Computed values

formula, space group, system, theory, remark, energy per atom referenced to the P4/mmm-ordered phase with 33% unlike pairs [meV/atom]
Fe-Co-Al compound FeCoAl2, P4/mmm, "P4/mmm chemical order, 67% hetero-pairs", BEEF-vdW, doubtful: it includes the strain energy of another functional's geometry, -4.861
AlSr2NbO6, P4/mmm, P4/mmm order with 67% unlike pairs, PBEsol, -, -13.32